the bond scission of adsorbed CHNHC that gives CHNC* and H* on ruthenium (10-11) was studied in RPBE//rev-vdW-DF2, where its activation energy from the adsorbed reactant equals 1.11 eV.

Within r²SCAN+rVV10//rev-vdW-DF2, the reaction HF* → F* + H* on Mo(110) precovered with 7.1 F per nm² (1.12 nm² cell) (remark: the same calculation in rev-vdW-DF2 missed its lab check on clean surfaces' barriers; the layer rearranges into a higher form than its reference, and a lower one may exist; an adsorbed state may be short-lived) is found to have an activation energy from the adsorbed reactant of 0.53 eV.